* short-circuited Ru(0001)/wurtzite AlN(0001)/Ru(0001) capacitor, 8 cation planes thick, hcp Ru strained to fit the film, abrupt single-domain model, with 1/3 N removed for each outermost cation at its top interface, polarized away from the top interface: RPBE on r2SCAN+rVV10 geometries (remark: not checked against measurements; includes any change in the interface's reconstruction) energy change from the stoichiometric interface (relative to N2 at 0 K, uncorrected) 2.09 eV per N removed